hafnium titanium molybdenum nitride (Hf₂TiMoN₂) [Amm2], (010) surface, d_slab = 7.5 Å / r2SCAN+D3(BJ)-ATM+SOC / surface formation energy: 2.91 J/m^2
HT-TiPtGe [Pnma], (001) surface, d_slab = 15.0 Å / BEEF-vdW (remark: doubtful: it includes the strain energy of another functional's geometry) / surface formation energy: 1.84 J/m^2
La₆RhSn₂ intermetallic [P6̄2m], (101̄0) surface, d_slab = 14.7 Å / SOGGA (remark: doubtful: it includes the strain energy of another functional's geometry) / surface formation energy: 1.00 J/m^2
YSc2N3 [Cmcm], (100) surface, 11.4 Å film / DFT-r2SCAN / surface formation energy: 1.66 J/m^2
RuCo₄Ni intermetallic [Amm2], (010) surface, d_slab = 7.5 Å / DFT-r2SCAN (remark: doubtful) / surface formation energy: 2.41 J/m^2
Ta2Nb [P-3m1], (10-10) surface, 12.0 Å film / DFT-PBEsol / surface formation energy: 2.97 J/m^2
Y2Pt6Si [C2/m], (001) surface, 11.7 Å film / PET-MAD-S 1.6 (machine-learned potential) / surface formation energy: 0.98 J/m^2
InSn₃ intermetallic [I4/mmm], (100) surface, d_slab = 9.3 Å / HISS (remark: doubtful: it includes the strain energy of another functional's geometry) / surface formation energy: 0.34 J/m^2
gold copper germanide (Au₃Cu₂Ge) [P4/mmm], (110) surface, d_slab = 8.8 Å / DFT-r2SCAN / surface formation energy: 0.89 J/m^2
TaMo₈ intermetallic [I4/mmm], (110) surface, d_slab = 20.0 Å / HISS (remark: doubtful: it includes the strain energy of another functional's geometry) / surface formation energy: 3.56 J/m^2
Pt₂Pd₅ intermetallic [C2/m], (001) surface, d_slab = 6.1 Å / WC (remark: doubtful: it includes the strain energy of another functional's geometry) / surface formation energy: 2.12 J/m^2
Ta₂WMo intermetallic [P4/mmm], (110) surface, d_slab = 6.8 Å / EAM (force field) / surface formation energy: 2.18 J/m^2